First-principles data

Q: What does r2SCAN meta-GGA give for ScMnGe2 in No. 55?
A: The ΔEf is -0.55 eV/atom.

Task: estimate the r2SCAN meta-GGA result for Cu2SnTeSe2 in No. 44.
Answer: ΔEf -0.27 eV/atom

Q: What does r2SCAN meta-GGA give for TcSi in No. 198?
A: The ΔEf is -0.52 eV/atom.

Q: What does r2SCAN+rVV10 give for CrCd12As23 in No. 1?
A: The ΔEf is -0.06 eV/atom.